Simulation summary

DFT-r2SCAN gives MnAs(101̄3) (P6₃/mmc) a surface energy of 0.90 J/m2.

DFT-r2SCAN predicts that the (041) surface of Nb5Co (Cmmm) (no spin) has a surface energy of 2.45 J/m2.

DFT-PBEsol predicts that Ni₄CaB(213̄0) (P6/mmm) (NSP calculation) has a surface energy of 2.10 J/m2.

r2SCAN+rVV10 gives the (110) surface of Ni2CrTh4N7 (Immm) a surface energy of 1.74 J/m2.

DFT-r2SCAN predicts that InYO₃(001) (Pnma) has a surface energy of 1.42 J/m2.

DFT-r2SCAN gives Ru₃W(202̄1) (P6₃/mmc) a surface energy of 3.00 J/m2.

DFT-r2SCAN predicts that Ni₁₆Nb₆Ge₃As₄(011̄2) (R3̄m) (NSP calculation) has a surface energy of 1.94 J/m2.

DFT-r2SCAN predicts that Ti₃Si₂(221) (P4/mbm) has a surface energy of 2.26 J/m2.